HfB12 (Fm-3m), point defect C_B, 8.33% C doping by MS-B86bl -> mean density of states in a window of roughly ±0.4 eV centred on EF 0.113 states/eV per atom
LiCu2AgZrSe4 (P-42m) by SevenNet-0 (machine-learned potential) -> volume 24 Å³ per atom
TaWRu6 (P4/mmm), neutral Ta vacancy, 32-atom cell, from the pure elements by r²SCAN+rVV10 (remark: doubtful: it includes the strain energy of another functional's geometry) -> E_form 5.0 eV
Cu2Sn (P4/nmm), point defect Ge_Sn, on 1 of 8 sublattice sites by DFT-r2SCAN -> mean density of states in a window of roughly ±0.4 eV centred on EF 0.306 states/eV per atom
FePt2Ni (I-4m2), (100) surface plane, 9.3-Å-thick slab by AM05 -> mean density of states in a window of roughly ±0.2 eV centred on EF 1.117 states/eV per atom, spin polarization near the Fermi level -46.87 %, largest local spin magnetic moment μ_spin 3.225 μB
MnAl (I41/amd), (101) surface plane, 13.2-Å-thick slab by PET-OMat-S (machine-learned potential) -> surface energy γ 2.1 J m⁻²
W3Ru (Pm-3n), substitutional vanadium impurity at the tungsten site, on 1 of 24 sublattice sites by PET-OMAD-S (machine-learned potential) -> substitutional energy -0.6 eV
PdAg2GaF6 (P-1), (110) surface plane, 9.7-Å-thick slab by HSE12s (remark: doubtful: the cells may differ in a second way, such as a distortion that only some of them made, so their differences needn't come from the stated change) -> mean density of states in a window of roughly ±0.2 eV centred on EF 0.181 states/eV per atom